Simulation summary

Sc2AsSe (R-3m), (11-20) facet, 3.8 Å thick film / DFT-r2SCAN / γ_surf: 1.1 J m⁻²
ZrCuGe (P4/nmm), (001) surface, 6.7 Å film / PET-OMat-S (machine-learned potential) / γ_surf: 1.5 J m⁻²
KNaTeBr6 (P312), (11-20) facet, 14.7 Å thick film / HISS (remark: doubtful: it includes the strain energy of another functional's geometry) / γ_surf: 0.2 J m⁻²
Sc2S2Se (Immm), (100) facet, 11.1 Å thick film / DFT-r2SCAN / γ_surf: 1.0 J m⁻²